r2SCAN+rVV10 predicts that the band of the Si-H stretch of SiH bonded to three Si (one mode per cell) at the reacting site after the step Si-H* + HfI4 → Si-HfI3* + HI on H-terminated Si(100)-(2×1) (one H per dimer atom) (1.2 nm² cell) (remark: the product may have lower forms) has a harmonic wavenumber of 2179 cm-1, an anharmonic wavenumber (Morse estimate) of 2100 cm-1 and a harmonic wavenumber with D in place of H of 1567 cm-1.